DFT results

crystal, space group, case, functional, calculated energy band gap [eV]
AlB3N4, P-4m2, (001) in-plane biaxial strain of +2.4%, SG4, 3.01
La4Pb3SiO4, I4mm, -, HSE12s+SOC, 0.00
calcium aluminum oxide Ca3Al2O6, I4/mmm, under an applied pressure of 6 GPa, DFT-r2SCAN, 3.31
W2CGe, R3m, -, DFT-HSE06, 0.00
ScAlO3, R-3, -, DD-RSH-CAM, 8.30
palladium indium oxide PdInO2, P63/mmc, -, DFT-HSE06, 0.00
strontium copper telluride SrCu2Te2, I4/mmm, -, DFT-HSE06, 1.19
samarium osmium germanide SmOsGe3, I4mm, -, DFT-HSE06, 0.00